[PBEsol] Si substituting for Sc at the Σ3 (112)[11̄0] symmetric tilt grain boundary in L1_2 Al₃Sc, solute concentration at the boundary of 1 atom/1.64 nm² (remark: not checked against measurements): segregation energy from a substitutional site in bulk Al3Sc (negative if bound) (most stable site) = -2.01 eV